Computed values

Compound	Case	Theory	Remark	Result
InAs (F-43m) with a substitutional boron concentration of 1.1×10²¹ cm⁻³ (6.25% of the indium sublattice)	periodically arranged neutral impurities, cell dimensions from r2SCAN+rVV10 for the undoped crystal, no spin-orbit interaction	HSE06 on r²SCAN geometries	not checked against measurements	impurity scattering potential for electrons (rms matrix element times cell volume) at q = 1.03 Å⁻¹ and 1.19 eV from the conduction band edge 53 eV Å³
Si3Ge (P-4m2) with a substitutional As concentration of 1.9×10²⁰/cm³ (1.56% of Ge lattice sites)	ordered alloy phase, periodic dopants in the neutral charge state, undoped r2SCAN lattice vectors, spin-orbit effects omitted	TASK on r²SCAN geometries	not checked against measurements	impurity scattering potential for electrons (rms matrix element times cell volume) at q = 0.40 Å⁻¹ and 0.20 eV from the conduction band edge 75 eV Å³
InAs (F-43m) with a substitutional germanium concentration of 1.1×10²¹ cm⁻³ (6.25% of the indium sublattice)	periodically arranged neutral impurities, cell dimensions from r2SCAN+rVV10 for the undoped crystal, no spin-orbit interaction	LAK on r²SCAN geometries	not checked against measurements	impurity scattering potential for electrons (rms matrix element times cell volume) at q = 1.03 Å⁻¹ and 1.19 eV from the conduction band edge 130 eV Å³
3C-SiC (space group F-43m) doped with 1.5×10²¹ cm⁻³ N occupying 3.12% of the C sites	periodic neutral impurities, r2SCAN lattice of the undoped host, spin-orbit coupling neglected	HSE06 on r²SCAN geometries	not checked against measurements	impurity scattering potential for electrons (rms matrix element times cell volume) at q = 1.44 Å⁻¹ and 0.00 eV from the conduction band edge 52 eV Å³
diamond-structure Ge (Fd-3m) in which P replaces 1.56% of the atoms (N_P = 6.8×10²⁰ cm⁻³)	periodically doped with neutral impurities, r2SCAN cell parameters from before doping, excluding SOC, CB edge read at the L point	r2SCAN	not checked against measurements	impurity scattering potential for electrons (rms matrix element times cell volume) at q = 0.96 Å⁻¹ and 0.02 eV from the conduction band edge 100 eV Å³
hexagonal ZnO (P63mc) in which Zr substitutes for 2.08% of the Zn (dopant concentration 8.8×10²⁰ cm⁻³)	periodic neutral impurities, r2SCAN lattice of the undoped host, spin-orbit coupling neglected	r2SCAN	not checked against measurements	impurity scattering potential for electrons (rms matrix element times cell volume) at q = 0.60 Å⁻¹ and 1.05 eV from the conduction band edge 19 eV Å³
C2/m β-Ga2O3 with 5.56% Cl-for-O substitution (3.2×10²¹ dopants per cm³)	periodic array of neutral dopants, site beside 3 Ga (1 of them tetrahedral), at the undoped r2SCAN lattice, no spin-orbit coupling	TASK on r²SCAN geometries	not checked against measurements	impurity scattering potential for electrons (rms matrix element times cell volume) at q = 0.87 Å⁻¹ and 1.74 eV from the conduction band edge 33 eV Å³
3C-SiC (space group F-43m) doped with 1.8×10²¹ cm⁻³ As occupying 3.7% of the Si sites	periodic neutral impurities, r2SCAN lattice of the undoped host, spin-orbit coupling neglected	HSE06 on r²SCAN geometries	not checked against measurements	impurity scattering potential for electrons (rms matrix element times cell volume) at q = 0.96 Å⁻¹ and 0.89 eV from the conduction band edge 14 eV Å³